DFT results

(100)-oriented t-hafnium oxide surface, 3.6 Å thin film; WC; VBM depth below vacuum 6.10 eV
Ni6GeSi (P4/mmm); SCAN (remark: doubtful); electronic DOS in a window of about ±0.4 eV centered on the Fermi energy 0.559 states/eV per atom
orthorhombic As6 Bi1 Ga6 In2 P1 (Imm2); GFN1-xTB (tight binding); volume 25.7 A^3/atom
hexagonal Rh (rhodium) (P6₃/mmc), neutral lattice vacancy (site 2 of 2), 36-atom cell, chemical potentials of the pure elements; GFN1-xTB (tight binding); E_f 0.82 eV
gamma-TiCu (P4/nmm), (001) surface, 11.7 Å film; LDA; workfunction 3.56 eV
trigonal CaBe₂As₂ (calcium beryllium arsenide) (P-3m1), (11-20) surface, 7.6 Å thin film; HSE06; CBM depth below vacuum 2.49 eV
monoclinic CaY₂Se₄ (calcium yttrium selenide) (P2/m); PET-OMat-S (machine-learned potential); G_VRH 26.11 GPa; Hill-averaged Young's modulus 64.39 GPa; maximum zone-centre vibrational frequency of the computational cell 224.8 cm⁻¹; Hill-averaged Poisson ratio 0.233; polycrystalline longitudinal elastic wave velocity v_l 4.127 km/s; transverse acoustic velocity v_T in polycrystalline form 2.435 km/s
InGa2N3 (P63mc), Mg substituting for Ga (site 2 of 2), 1 in 12; optB88-vdW (remark: doubtful: it includes the strain energy of another functional's geometry); ΔE_sub 0.53 eV